In12ScCa3 (P4/mmm) by DFT (r2SCAN) -> shortest In–In bond length 3.18 Å, shortest Sc–In distance 3.18 Å, shortest Ca–In distance 3.28 Å
NbOI2Br (C2) by r2SCAN+rVV10 -> shortest Nb–O distance 1.81 Å, shortest Nb–I distance 2.66 Å, shortest Nb–Br distance 2.69 Å
ZnCu3Hf (P21/m) by DFT (r2SCAN) -> shortest Cu–Cu bond length 2.42 Å, shortest Cu–Zn distance 2.45 Å, shortest Hf–Cu distance 2.67 Å
CrGaTe3 (P21/m) by r2SCAN+rVV10 -> shortest Ga–Te distance 2.56 Å, shortest Cr–Te distance 2.74 Å
Hg3SnH4 (P-1) by DFT (r2SCAN) -> shortest H–H bond length 0.75 Å, shortest Hg–H distance 2.92 Å, shortest Hg–Sn distance 2.98 Å
V2Cs3Cl9 (P63/mmc) by r2SCAN+U+rVV10 -> shortest V–Cl distance 2.30 Å, shortest Cs–Cl distance 3.58 Å
CdK2Cs2As2 (R-3m) by r2SCAN+rVV10 -> shortest Cd–As distance 2.47 Å, shortest K–As distance 3.52 Å, shortest Cs–As distance 3.65 Å
Co4Tm5Ge10 (P4/mbm) by DFT (r2SCAN) -> shortest Co–Ge distance 2.30 Å, shortest Tm–Ge distance 2.81 Å
Ag2MnB2O6 (R-3) by r2SCAN+U -> shortest B–O distance 1.38 Å, shortest Mn–O distance 1.91 Å, shortest Ag–O distance 2.38 Å
K2NaUTe4 (P2/m) by r2SCAN+rVV10 -> shortest U–Te distance 2.93 Å, shortest Na–Te distance 3.17 Å, shortest K–Te distance 3.41 Å
Ga3RuY3 (C2/m) by DFT (r2SCAN) -> shortest Ru–Ga distance 2.47 Å, shortest Ga–Ga bond length 2.60 Å, shortest Y–Ga distance 2.98 Å, shortest Y–Ru distance 3.02 Å
IrCrTaTi (F-43m) by DFT (r2SCAN) -> shortest Ta–Cr distance 2.68 Å, shortest Ti–Cr distance 2.68 Å, shortest Ti–Ir distance 2.68 Å
LaRu2AsN (Cmcm) by DFT (r2SCAN) -> shortest Ru–N distance 1.89 Å, shortest Ru–As distance 2.51 Å, shortest La–N distance 2.72 Å
Al4Ba (I4/mmm) by DFT (r2SCAN) -> shortest Al–Al bond length 2.70 Å, shortest Ba–Al distance 3.50 Å
Rb2CdPu3O12 (P-1) by r2SCAN+U -> shortest Pu–O distance 1.84 Å, shortest Cd–O distance 2.23 Å, shortest Rb–O distance 3.10 Å
ZnNb4C2Sb (P-6m2) by DFT (r2SCAN) -> shortest Nb–C distance 2.19 Å, shortest Nb–Zn distance 2.85 Å, shortest Nb–Sb distance 2.87 Å